{"compound": "monoclinic hafnia", "system": "F-La pair (F_O–La_Hf), charge +1, spin 1/2, on the O site with 3 Hf at a mean 2.08 Å, about C1 symmetry, nucleus: Hf with 7 O at 2.02 to 2.28 Å, 3.92 Å from the atom with the most spin", "method": "HSE06", "remark": "the isotropic part lacks core polarization", "A_iso(¹⁷⁷Hf) [MHz]": 4.01, "¹⁷⁷Hf dipolar HFC A_dip (A∥ = A_iso + 2A_dip) [MHz]": 3.29}
{"compound": "HZO", "space_group": "Pc, monoclinic", "system": "C-Y pair (C_O–Y_Zr), polar orthorhombic phase, Hf and Zr in alternate (001) planes, charge +2, spin 1/2, on the O site with 2 Hf and 2 Zr at a mean 2.19 Å, about C1 symmetry, nucleus: Hf with 6 O at 2.02 to 2.30 Å and 1 C at 2.26 Å, 2.26 Å from the atom with the most spin", "method": "PBEsol on HSE06 geometries", "remark": "the isotropic part lacks core polarization", "A_iso(¹⁷⁷Hf) [MHz]": 36.9, "¹⁷⁷Hf dipolar HFC A_dip (A∥ = A_iso + 2A_dip) [MHz]": 10.4}